When hexagonal VLiCl₃ in P6₃22, hexagonal (element: V) is calculated with PBEsol+U+V, the mean Hubbard parameter U from linear-response calculations is 5.15 eV, the average metal–ligand intersite Hubbard V from linear response is 0.16 eV and the PBEsol+U+V d-orbital weight at the VBM is 60 %.